First-principles data

KBaSb (F-43m) was studied in DFT-HSE06, where its computed min. direct gap equals 1.95 eV.

Within DFT-HSE06, BaSb₂S₄ (C2/m) is found to have a computed min. direct gap of 0.85 eV.

wolframite-type ScTaO₄ was studied in DFT-HSE06, where its computed min. direct gap equals 5.84 eV.

Within DFT-HSE06, InTeI (P21/c) is found to have a computed min. direct gap of 2.30 eV.